DFT results

Formula & Space group & System & measured & Theory & Remark & Result \\
\hline
MgO & Fm-3m & Li on Mg's site next to Sc on Mg's site, charge 0, atom: O with 1 Sc at 2.06 Å, 4 Mg at 2.07 to 2.12 Å and 1 Li at 2.24 Å, 2.1 Å from the defect & - & r2SCAN & - & ground-state partial charge on oxygen from Bader analysis -1.58 e; Bader charge difference Δq of O (defective minus pristine crystal) 0.09 e \\
amorphous In-Zn oxide (In:Zn = 1:3) & - & In atom (with a share of the trapped electrons; neighbours O at 2.12, 2.17, 2.19 and 2.29 Å; nearest metal In at 2.88 Å; 2.2 Å from the defect) at an O vacancy holding one H (charge -1; as H on metal; the missing O was bonded to 2 In and 1 Zn; nearest metals Zn at 1.9 Å, In at 2.1 Å, In at 2.2 Å, Zn at 2.6 Å and Zn at 2.9 Å) & - & HSE06 on r2SCAN geometries & such values missed their lab check, which had only other elements; a learned potential made the glass; it may ionize in a larger cell; metals trap two of the electrons, and in HSE06 such forms are almost never as stable as charge +1 & indium-115 quadrupolar coupling C_Q 180 MHz; asymmetry parameter η of the electric field gradient tensor 0.50 \\
ferroelectric Pca2_1 Hf0.5Zr0.5O2(001) film sandwiched between Ta-terminated TaN(111) electrodes under short-circuit conditions & - & 8 cation layers thick, ordered alloy, rock-salt TaN strained to match the film, abrupt interfaces, single domain, polarization referenced to cubic fluorite, 1/2 extra N per outermost cation at the top interface, polarization pointing toward that interface & - & r2SCAN+rVV10 & not checked against measurements; an electrode reconstructed; the film became distorted at an interface; an electrode reconstructed in the reference capacitor; includes any change in the interface's reconstruction & nitrogen addition energy measured from the stoichiometric interface, with an uncorrected N2 reference at 0 K -3.28 eV per N added \\
amorphous In-Ga oxide (In:Ga = 1:1) & - & O atom (bonded to 3 In and 1 Ga; 3.09 Å from the defect) at an O vacancy (charge 0; the missing O was bonded to 1 In and 2 Ga; nearest metals Ga at 1.5 Å, In at 1.6 Å, Ga at 2.6 Å, Ga at 3.3 Å and In at 3.4 Å) & - & HSE06 on r2SCAN geometries & such values missed their lab check; a learned potential made the glass & ¹⁷O quadrupolar coupling constant C_Q -1.90 MHz \\
reaction Rh(EtCp)(cod)* → Rh(cod)* + (EtCp)* on Rh(211) precovered with 7.9 O per nm² & - & 1.78 nm² cell, cod: 1,5-cyclooctadiene & - & harmonic transition-state theory on rev-vdW-DF2 & this method missed its lab check on clean surfaces' barriers; any barrier to entering the layer is left out; may be too fast, as any rise to the separated fragments isn't counted & log10 γ (reaction probability per gas-phase collision with the surface, no blocking by the layer, 300 °C) -1.2 \\
cubic CdS (cadmium sulfide) & F-43m & - & a = 5.82 Å (cubic, X-ray diffraction) & RPBE & - & lattice parameter a 6.008 Å \\
a-InGaZnO (In:Ga:Zn = 1:4:1) & - & O atom (bonded to 3 Ga at 1.85 to 1.87 Å), quenched, defect-free, sample ID 3 & - & r2SCAN & such values missed their lab check; a learned potential made the glass & ¹⁷O quadrupolar coupling constant C_Q 5.24 MHz; asymmetry parameter η of the electric field gradient tensor 0.18 \\
TaN & P-6m2 & In migration by the interstitial mechanism & - & PBEsol on r2SCAN geometries & not checked against measurements & migration barrier within the (001) plane 3.52 eV; upper-bound activation energy for migration in three dimensions 3.88 eV; solution energy at the highest saddle point, relative to bulk In 18.66 eV; relative energy of the true interstitial configuration, referenced to the most stable configuration with the atom on a host site 0.64 eV; direct interstitial hopping barrier (no intermediate substitutional configuration) 3.07 eV \\